Calculated properties

* C in No. 166, uniaxially strained by +1% along [1-100], zero transverse strain: GFN1-xTB (tight binding) strain energy 3.060 meV atom⁻¹, uniaxial stress (+ tensile, − compressive) 11.17 GPa
* ordered Ba0.5Sr0.5TiO3 in No. 123, uniaxially strained by +1.6% along [001], zero transverse strain: rigid-ion Morse (force field) strain energy 2.223 meV atom⁻¹, uniaxial stress (+ tensile, − compressive) 3.489 GPa
* Fe5Ni in No. 12, uniaxially strained by +2.4% along [010], zero transverse strain: MEAM (force field) strain energy 4.134 meV atom⁻¹, uniaxial stress (+ tensile, − compressive) 4.585 GPa
* GeMgO3 in No. 155, -2.4% (0001) biaxial strain: rigid-ion Morse (force field) strain energy 15.02 meV atom⁻¹, average of the two in-plane principal stresses (tension taken as positive) -10.64 GPa